First-principles data

BiSbS3 (space group No. 160) / PBE+D3(BJ) / E_f: -0.40 eV atom⁻¹
CoRuCuAl (space group No. 119) / PBEsol / E_f: -0.08 eV atom⁻¹
Ag2Ni3P (space group No. 166) / PBE / E_f: -0.12 eV atom⁻¹
RbPbI3 (space group Pnma) / RPBE (remark: doubtful: it includes the strain energy of another functional's geometry) / E_f: -1.00 eV atom⁻¹
Pb3NAs (space group No. 62) / PET-OMat-S (machine-learned potential) (remark: doubtful: it relaxed to a cell whose proportions differ from the given one's by over 8%) / E_f: 0.37 eV atom⁻¹
TaZr3C2Ge2 (space group Cmm2) / PBEsol (remark: doubtful: it includes the strain energy of another functional's geometry) / E_f: -0.04 eV atom⁻¹
VAlCSi (space group No. 160) / PET-OMat-S (machine-learned potential) / E_f: -0.18 eV atom⁻¹
Al2AsBi (space group P3m1) / LDA / E_f: -0.13 eV atom⁻¹
TaNbRu5Co (space group Pmm2) / PET-OMat-S (machine-learned potential) / E_f: -0.14 eV atom⁻¹
corundum-type vanadium trioxide / LDA (remark: doubtful: it includes the strain energy of another functional's geometry) / E_f: -2.70 eV atom⁻¹ [experiment: formation enthalpy = -2.525 eV/atom (trigonal)]
NbCoCu (space group No. 74) / PBEsol / E_f: -0.02 eV atom⁻¹
indium sesquioxide (In2O3) (space group No. 62) / PBE / E_f: -1.36 eV atom⁻¹ [experiment: In2O3 (cubic, Ia-3): formation enthalpy = -925.79 kJ/mol, or -1.919 eV/atom (298.15 K)]
HgMgSeTe (space group No. 123) / r²SCAN (remark: doubtful: it includes the strain energy of another functional's geometry) / E_f: -0.59 eV atom⁻¹
CrCo2BSb (space group No. 63) / PBE / E_f: 0.08 eV atom⁻¹
Cs2TiCl4Br2 (space group Imm2) / PBE (remark: doubtful: it includes the strain energy of another functional's geometry) / E_f: -1.80 eV atom⁻¹
SnPtS4 (space group No. 10) / PET-OMat-S (machine-learned potential) (remark: doubtful: it includes the strain energy of another functional's geometry) / E_f: -0.38 eV atom⁻¹
Sr3WO6 (space group R-3) / WC (remark: doubtful: it includes the strain energy of another functional's geometry) / E_f: -2.82 eV atom⁻¹
Ca2TiRuO6 (space group Pmm2) / PBE (remark: doubtful: it includes the strain energy of another functional's geometry) / E_f: -2.40 eV atom⁻¹
TaNbS3Se (space group P3m1) / PBE+D3(BJ) / E_f: -1.07 eV atom⁻¹
Ga4P2AsSb (space group No. 8) / SCAN (remark: doubtful: it includes the strain energy of another functional's geometry) / E_f: -0.31 eV atom⁻¹
PtNiSi (space group F-43m) / r²SCAN (remark: doubtful: it includes the strain energy of another functional's geometry) / E_f: -0.63 eV atom⁻¹
Ru4Pb3Si (space group No. 146) / PET-MAD-S 1.6 (machine-learned potential) / E_f: 0.29 eV atom⁻¹
Mn2FeCo (space group No. 25) / RPBE (remark: doubtful: it includes the strain energy of another functional's geometry) / E_f: 0.09 eV atom⁻¹
AgGaSeTe (space group P4mm) / PET-OMat-S (machine-learned potential) / E_f: 0.06 eV atom⁻¹
NaAlNBr (space group No. 160) / rev-vdW-DF2 / E_f: -0.21 eV atom⁻¹
SrHfZn6Ge3 (space group No. 174) / BLYP / E_f: -0.23 eV atom⁻¹
Ga3P2As (space group P3m1) / LDA / E_f: -0.37 eV atom⁻¹
B2NP (space group No. 156) / LDA (remark: doubtful: it includes the strain energy of another functional's geometry) / E_f: -0.41 eV atom⁻¹
InGaAl2N4 (space group No. 156) / rSCAN / E_f: -0.91 eV atom⁻¹
Ga4PAs2Sb (space group No. 38) / PBE / E_f: -0.27 eV atom⁻¹
Ag2In2SnSb (space group No. 115) / RPBE / E_f: 0.06 eV atom⁻¹
La2AuO4 (space group No. 139) / PBEsol / E_f: -2.56 eV atom⁻¹